Simulation summary

When a neutral missing Ru atom in Y₂RuCoSi₂ (space group No. 115) (24-atom cell) is calculated with PBEsol, the N(E) within ~0.4 eV of E_F is 0.663 states/eV per atom.
We ran optPBE-vdW on CoRhAs₂P₂ (space group No. 7) and found that its electron effective mass m* is 0.56 m₀.
We ran PBEsol on Ta4AuC3 (space group P63/mmc) and found that its enthalpy of formation is -0.6 eV atom⁻¹.
We ran PBEsol on a (110)-oriented surface of RhPt₄Al₅ (space group No. 83) (4.8 Å film) and found that its vacuum work function is 4.6 eV.
We ran PET-OMAD-S (machine-learned potential) on a neutral native S interstitial in TaW₃S₂Se₆ (space group No. 187) (48-atom cell, from the pure elements) (remark: doubtful: it includes the strain energy of another functional's geometry) and found that its energy of formation is 1.4 eV.
When Ir on the Co site (8-fold site) in FeCo₃Al₂ (space group No. 123) (1 in 12) is calculated with r²SCAN, the N(E) within ~0.4 eV of E_F is 0.255 states/eV per atom, the degree of spin polarisation around E_F is 21.98 %, the net magnetic moment of the simulation cell (spin only) is 20.88 μB and the maximum local spin moment is 2.969 μB.
We ran rVV10 on a neutral missing vanadium atom (7-fold site) in V₂Se₃ (space group No. 12) (30-atom cell) and found that its N(E) within ~0.4 eV of E_F is 0.643 states/eV per atom, its degree of spin polarisation around E_F is -0.41 %, its net magnetic moment of the simulation cell (spin only) is 0.252 μB and its maximum local spin moment is 0.455 μB.
When a (101̄1)-oriented surface of D024 ZrPd₃ (space group No. 194) (9.7 Å film) is calculated with r²SCAN, the vacuum work function is 4.1 eV.
When a neutral missing Si atom in a sheet of SiS (48-atom cell) is calculated with PBEsol, the calculated largest spacing between adjacent energy levels near the Fermi level is 0.345 eV and the calculated HOMO-LUMO energy gap ΔE_HL is 0.345 eV.
We ran r²SCAN on TaV₃Pd₄ (space group No. 107) and found that its N(E) within ~0.4 eV of E_F is 0.884 states/eV per atom and its alloy formation enthalpy from the P4/nmm parent compounds TaPd and VPd is 21.75 meV/atom.
We ran LDA on Nb2GeO6 (space group Cc) and found that its calculated largest spacing between adjacent energy levels near the Fermi level is 1.905 eV and its calculated HOMO-LUMO energy gap ΔE_HL is 1.905 eV.
When a (110)-oriented surface of Sr₄CaTe₅ (space group No. 139) (13.1 Å film) is calculated with HSE06, the mean NN distance is 3.253 Å, the film thickness (nucleus to nucleus) is 10.18 Å and the smallest interatomic separation is 3.115 Å.
We ran HSE06 on a neutral native O interstitial in BaSc₂Se₄O₁₂ (space group No. 2) (38-atom cell) and found that its calculated largest spacing between adjacent energy levels near the Fermi level is 5.500 eV and its calculated HOMO-LUMO energy gap ΔE_HL is 5.500 eV.
When Cd substituting for V in MgV2O5 (space group Cmcm) (8.33% Cd) is calculated with AM05, the net magnetic moment of the simulation cell (spin only) is 8.998 μB and the maximum local spin moment is 0.959 μB.
We ran PET-OMAD-S+D3(BJ) (machine-learned potential) on SrScAgSeTe2 (space group Cmcm) and found that its bulk modulus B is 53 GPa.
When Cu2SiSe2S (space group Cmc21) is calculated with LDA (remark: doubtful: it includes the strain energy of another functional's geometry), the alloy formation enthalpy from the Cmc21 parent compounds Cu₂SiS₃ and Cu₂SiSe₃ is 8.562 meV/atom.
When Zr₃Nb₃Au₂ (space group No. 155) is calculated with MACE-MPA-0 (machine-learned potential), the bulk modulus B is 134 GPa.
When NaAg3ZrSe2S2 (space group Cmm2) is calculated with HSE06, the mean bond length at the S site for 5-fold coordination is 2.615 Å.
When a neutral missing W atom (site 1 of 3) in W₄Mo₂C₃ (space group No. 8) (27-atom cell, from the pure elements) is calculated with PET-OMAD-S (machine-learned potential), the energy of formation is 2.4 eV.
We ran r²SCAN on tetragonal ZrOS (space group P4/nmm) and found that its calculated largest spacing between adjacent energy levels near the Fermi level is 1.189 eV and its calculated HOMO-LUMO energy gap ΔE_HL is 1.189 eV.
We ran r²SCAN+SOC on a (110)-oriented surface of ScZrN₂ (space group No. 123) (9.0 Å film) (remark: doubtful) and found that its vacuum work function is 2.0 eV.
When Ba₄Zn₂PNAs₂ (space group No. 6) is calculated with PBEsol, the enthalpy of formation is -0.8 eV atom⁻¹.
When Fe on the Ge site in SnGeO₄ (space group No. 65) (1 in 8) is calculated with r²SCAN, the substitution energy E_sub is 1.8 eV.
We ran PBEsol on Cr₈Ru (space group No. 139) and found that its bulk modulus B is 287 GPa.
We ran AM05 on a neutral Si interstitial in FeB-type HfSi (space group Pnma) (32-atom cell) and found that its N(E) within ~0.4 eV of E_F is 0.344 states/eV per atom.
We ran HSE06 on Zn₆S₅Te (space group No. 5) and found that its calculated largest spacing between adjacent energy levels near the Fermi level is 2.767 eV and its calculated HOMO-LUMO energy gap ΔE_HL is 2.767 eV.
We ran PBEsol on a (0001)-oriented surface of MnPt₂Ni₉ (space group No. 164) (6.2 Å film) and found that its mean NN distance is 2.478 Å, its film thickness (nucleus to nucleus) is 4.118 Å and its smallest interatomic separation is 2.468 Å.
We ran r²SCAN+rVV10 on Ti₄CrCN₄ (space group No. 12) (remark: not the ground state) and found that its degree of spin polarisation around E_F is 6.74 % and its maximum local spin moment is 2.383 μB.
We ran PBEsol on a (100)-oriented surface of Bi₃Sb₂Te₂ (space group No. 12) (14.4 Å film) and found that its calculated energy gap is 0.0 eV.
We ran AM05 on Ta₂Re₃W₂ (space group No. 8) and found that its N(E) within ~0.4 eV of E_F is 0.608 states/eV per atom.
We ran PET-OMAD-S (machine-learned potential) on In₃Al₂As₄Sb (space group No. 44) and found that its enthalpy of formation is -0.2 eV atom⁻¹.
When a (112̄0)-oriented surface of In₅N₄P (space group No. 160) (5.4 Å film) is calculated with LDA, the EA is 4.7 eV.